Simulation summary

When the gas-phase reaction BH2(NHtBu) → BH2(NH2) + Me2C=CH2 is calculated with ωB97M(2)//PBE0-D3(BJ) (remark: not checked against measurements), the 298 K reaction enthalpy is 70.5 kJ mol⁻¹. We ran r2SCAN+rVV10//PBE0-D3(BJ) on the gas-phase reaction Ru(EtCp)2 → Ru(cyclo[C(CH2)CHCHCHCH])(EtCp) + CH3 (remark: not checked against measurements) and found that its ΔH_r(T = 298 K) is 299.2 kJ mol⁻¹. We ran r2SCAN-D4//PBE0-D3(BJ) on the gas-phase reaction Mg(OEt)2 + NH3 → Mg(NH2)(OEt) + EtOH (remark: not checked against measurements) and found that its 298 K reaction enthalpy is 61.6 kJ mol⁻¹. We ran r2SCAN-D4//PBE0-D3(BJ) on the gas-phase reaction Hf(NMe2)4 + H2O → Hf(NMe2)3(OH) + HNMe2 (remark: not checked against measurements) and found that its 298 K reaction enthalpy is -61.9 kJ mol⁻¹. When the gas-phase reaction W(NEtMe)6 + NH3 → W(NH2)(NEtMe)5 + HNEtMe is calculated with PBE0-D3(BJ) (remark: not checked against measurements), the 298 K reaction enthalpy is -6.0 kJ mol⁻¹ and the reaction entropy at a temperature of 298 K and a pressure of 1 bar is 53 J/(mol K). When the oxidative addition reaction Ru(CO)₄ + NH₃ → RuH(NH₂)(CO)₄ in the gas phase is calculated with ωB97M-V//ωB97X-D3(BJ) (remark: this method missed its lab check on transition metals' reaction enthalpies), the ΔH_r(T = 298 K) is -25.1 kJ mol⁻¹, the Δ_rG(100 °C, 1 bar) is 29.2 kJ mol⁻¹, the Δ_rG(200 °C, 1 bar) is 43.6 kJ mol⁻¹, the Δ_rG(300 °C, 1 bar) is 57.7 kJ mol⁻¹ and the Δ_rG(400 °C, 1 bar) is 71.5 kJ mol⁻¹. When the gas-phase reaction Sn(dmap)2 + H2O → Sn(OH)(dmap) + Hdmap (dmap: 1-dimethylamino-2-propoxo) is calculated with r2SCAN-D4//PBE0-D3(BJ) (remark: not checked against measurements), the 298 K reaction enthalpy is 43.2 kJ mol⁻¹. We ran PBE0-D3(BJ)//ωB97X-D3(BJ) on the gas-phase reaction Si(CH3)3(N(CH3)2) + Si(NH2)(OSiH3)3 → Si(CH3)3(NHSi(OSiH3)3) + HN(CH3)2 (second reactant: a molecular model of an amino group on oxide; surface modeled: silicon oxynitride) (remark: not checked against measurements) and found that its ΔH_r(T = 298 K) is -23.6 kJ mol⁻¹. When the gas-phase reaction Pt(iPr-amd)2 + H2O → Pt(OH)(iPr-amd) + HiPr-amd (iPr-amd: N,N'-diisopropylacetamidinato) is calculated with PBE0-D3(BJ) (remark: not checked against measurements), the 298 K reaction enthalpy is 134.6 kJ mol⁻¹ and the reaction entropy at a temperature of 298 K and a pressure of 1 bar is 72 J/(mol K). We ran PW6B95-D3(BJ)//ωB97X-D3(BJ) on the gas-phase ligand exchange RuCp2 + AlCl3 → RuCpCl + AlCpCl2 (remark: not checked against measurements) and found that its ΔH_r(T = 298 K) is 236.5 kJ mol⁻¹. We ran CCSD(T)//ωB97X-D3(BJ) on the gas-phase protolysis Al(CH3CH(CH3)O)(CH3)2 + HCOOH → Al(CH3CH(CH3)O)(HCOO)(CH3) + CH4 and found that its ΔH_r(T = 298 K) is -207.1 kJ mol⁻¹. We ran ωB97M-V//PBE0-D3(BJ) on the gas-phase reaction W(NtBu)2(NMe2)2 + SiH4 → W(NtBu)2H(NMe2) + SiH3(NMe2) (remark: not checked against measurements) and found that its 298 K reaction enthalpy is 14.9 kJ mol⁻¹, its reaction Gibbs energy, Δ_rG, at T = 298 K and p = 1 bar is 5 kJ mol⁻¹, its reaction Gibbs energy, Δ_rG, at T = 500 K and p = 1 bar is -4 kJ mol⁻¹ and its reaction Gibbs energy, Δ_rG, at T = 700 K and p = 1 bar is -13 kJ mol⁻¹. We ran r2SCAN-D4//PBE0-D3(BJ) on the gas-phase reaction Mo(iPrCp)2H2 + H2 → Mo(iPrCp)H3 + iPrCpH (remark: not checked against measurements; a ground state's spin is unsure) and found that its 298 K reaction enthalpy is 314.9 kJ mol⁻¹. We ran PW6B95-D3(BJ)//ωB97X-D3(BJ) on the gas-phase oxidative addition Ru(Me-amd)2(CO) + SiH4 → RuH(Me-amd)2(SiH3)(CO) (Me-amd: N,N'-dimethylacetamidinate) (remark: the same calculation in ωB97M-V missed its lab check on transition metals' reaction enthalpies; a species has a lower, rearranged form; the bond is only partly broken in the product) and found that its ΔH_r(T = 298 K) is -97.8 kJ mol⁻¹. When the gas-phase reaction SiH3N(C(CH3)(NCH(CH3)2))(CH(CH3)2) → SiHN(C(CH3)(NCH(CH3)2))(CH(CH3)2) + H2 is calculated with r2SCAN-D4//PBE0-D3(BJ) (remark: not checked against measurements), the ΔH_r(T = 298 K) is 104.6 kJ mol⁻¹. When the gas-phase reaction Al(N(CH3)2)(CH3)2 → Al(CH3) + N(CH3)3 is calculated with r2SCAN+rVV10//PBE0-D3(BJ) (remark: not checked against measurements), the ΔH_r(T = 298 K) is 279.1 kJ mol⁻¹. When the gas-phase reaction H2O + Si(O)(OSiH3)2 → Si(OH)2(OSiH3)2 (second reactant: a molecular model of a silanone, which is an Si=O; surface modeled: silica) is calculated with ωB97M-V//ωB97X-D3(BJ) (remark: not checked against measurements), the ΔH_r(T = 298 K) is -298.3 kJ mol⁻¹, the Δ_rG(100 °C, 1 bar) is -246.4 kJ mol⁻¹, the Δ_rG(200 °C, 1 bar) is -232.7 kJ mol⁻¹, the Δ_rG(300 °C, 1 bar) is -219.2 kJ mol⁻¹ and the Δ_rG(400 °C, 1 bar) is -205.9 kJ mol⁻¹. When the gas-phase reaction Al(CH3CH2CH2CH2)(CH3)2 → Al(CH3)2 + CH3CH2CH2CH2 is calculated with RPBE//PBE0-D3(BJ) (remark: not checked against measurements), the ΔH_r(T = 298 K) is 267.6 kJ mol⁻¹. We ran r2SCAN-D4//ωB97X-D3(BJ) on the abstraction GaF₃(g) + H(g) → GaF₂(g) + HF(g) and found that its ΔH_r(T = 298 K) is -53.9 kJ mol⁻¹. We ran ωB97M-V//PBE0-D3(BJ) on the gas-phase reaction SbH2(vinyl) → SbH + C2H4 (remark: not checked against measurements) and found that its 298 K reaction enthalpy is 66.3 kJ mol⁻¹, its reaction Gibbs energy, Δ_rG, at T = 298 K and p = 1 bar is 29 kJ mol⁻¹, its reaction Gibbs energy, Δ_rG, at T = 500 K and p = 1 bar is 3 kJ mol⁻¹ and its reaction Gibbs energy, Δ_rG, at T = 700 K and p = 1 bar is -22 kJ mol⁻¹. When the gas-phase reaction Al(CH3CH(CH2)CH3)2(Me-amd) → Al(CH3CH(CH2)CH3)(Me-amd) + CH3CH(CH2)CH3 (Me-amd: N,N'-dimethylacetamidinate) is calculated with ωB97M-V//PBE0-D3(BJ) (remark: not checked against measurements), the ΔH_r(T = 298 K) is 355.2 kJ mol⁻¹. When the gas-phase conversion of WOF₄ to WO(HCOO)F₃ via protonolysis by HCOOH with release of HF is calculated with CCSD(T)//ωB97X-D3(BJ) (remark: the same calculation in ωB97M-V missed its lab check on transition metals' reaction enthalpies), the ΔH_r(T = 298 K) is 4.1 kJ mol⁻¹. We ran ωB97M-V//ωB97X-D3(BJ) on the gas-phase ligand exchange RuF5 + Zn(C2H5)2 → Ru(C2H5)F4 + Zn(C2H5)F (remark: not checked against measurements) and found that its ΔH_r(T = 298 K) is -248.1 kJ mol⁻¹, its Δ_rG(100 °C, 1 bar) is -254.3 kJ mol⁻¹, its Δ_rG(200 °C, 1 bar) is -256.2 kJ mol⁻¹, its Δ_rG(300 °C, 1 bar) is -258.1 kJ mol⁻¹ and its Δ_rG(400 °C, 1 bar) is -260.1 kJ mol⁻¹. When the gas-phase reaction Zr(MeCp)(OiPr)3 → Zr(MeCp)H(OiPr)2 + Me2CO is calculated with r2SCAN-D4//PBE0-D3(BJ) (remark: not checked against measurements), the 298 K reaction enthalpy is 206.1 kJ mol⁻¹.